Simulation summary

Compound & Functional & Remark & d$_{max}$(Al-C) within the adsorbate [angstrom] & Largest C-C bond length inside the adsorbate [angstrom] & Intra-adsorbate C–H bond length [angstrom] & Intra-adsorbate Al–H bond length [angstrom] \\
\hline
Al(C$_2$H$_5$)$_3$Cl* on Al/Ru-terminated RuAl(110) & rev-vdW-DF2 & a bond is so stretched that an adsorbate may be little more than its pieces; some starts fell apart, so it may be short-lived & 2.46 & 1.54 & 1.20 & 2.02 \\